compound, symmetry, method, remark, highest optical phonon frequency at Γ [1/cm]
Cd4SeSTe2, Aem2, optPBE-vdW, without LO-TO splitting, 242